Simulation summary

Task: estimate the r2SCAN result for vacancy-mediated migration of iron in CuAl₂ [No. 140] (substitutional on the Al site, paired with V_Al).
Answer: magnetic moment of Fe at the transition state 2.71 μB, relaxation volume at the saddle point -1.7 Å³, d_min(Fe-Cu) at the TS 2.53 Å and d_min(Fe-Al) at the TS 2.54 Å

Q: What does rev-vdW-DF2 give for Ta_Pt in free-standing monolayer 1T-PtSe₂ (remark: a lower bound, as the guest's own compounds aren't counted; not checked against measurements)?
A: The E_f (q = 0, Pt-rich, μ_Ta = μ(bcc Ta)) is -0.43 eV and the E_f (q = 0, Se-rich, μ_Ta = μ(bcc Ta)) is -1.31 eV.

Q: What does rev-vdW-DF2//r2SCAN+rVV10 give for the etch step (*Si)2(*SiBr)SiBr + Br(g) → (*Si)2SiBr2 + *SiBr• (Br• breaking the Si-Si dimer bond) on Br-terminated Si(100)-(2×1), one Br per dimer atom (1.18 nm^2 surface supercell) (remark: not checked against measurements; without the halogen atom's spin-orbit coupling)?
A: The adsorption energy before reaction (negative if bound) is -0.46 eV.

Task: estimate the r2SCAN result for CaPt₂Ge₂ [No. 129] (remark: not checked against measurements; the lattice has imaginary phonons at 295 K in one or more functionals).
Answer: Sharvin conductance per unit area through the (001) plane 0.178 ×10¹⁵ S/m², Sharvin conductance per unit area through the (100) plane 0.683 ×10¹⁵ S/m², Sharvin conductance per unit area through the (110) plane 0.684 ×10¹⁵ S/m², Sharvin conductance per unit area through the (101) plane 0.636 ×10¹⁵ S/m², Sharvin conductance per unit area through the (111) plane 0.657 ×10¹⁵ S/m² and average Sharvin conductance per unit area over all plane orientations 0.554 ×10¹⁵ S/m²